First-principles data

## MgPdCuAu in #216
r2SCAN results
L*: 83
CIE 1976 a* coordinate: 1
CIELAB b* (+ yellow, − blue): 13
chroma in the CIE L*a*b* colour space: 13

## RbTlHfSe3 in #11
r2SCAN+rVV10 results
Bader partial charge averaged over Rb sites: 0.79 e
Bader partial charge averaged over Tl sites: 0.50 e
Bader partial charge averaged over Hf sites: 2.10 e
Bader partial charge averaged over Se sites: -1.13 e

## Ba5Cd2As4O2 in #12
r2SCAN + spin-orbit coupling results
VB spin splitting: 0.00 meV
valence-band spin-splitting constant: 0.00 eV Å
spin splitting ΔCB: 0.00 meV
spin-splitting coefficient α for conduction electrons: 0.00 eV Å

## YPt3Al2 in #194
r2SCAN results
N(EF) including spin-orbit coupling: 0.27 per eV per atom
SOC-corrected cohesive energy: 5.68 eV atom⁻¹